First-principles data

formula & space group & functional & DOS at the Fermi level [per eV per atom] \\
\hline
TmScIn2Te4 & P2/m & r2SCAN+rVV10 & 0.074 \\
orthorhombic GaMgBa & Pnma, No. 62 & r2SCAN meta-GGA & 0.94 \\
Zr3PdPt2Zn2Al & Amm2 & r2SCAN meta-GGA & 0.53 \\
cubic Ba$_{14}$LiNa$_{14}$N$_{6}$ & Fm$\bar{3}$m, No. 225 & r2SCAN meta-GGA & 0.53 \\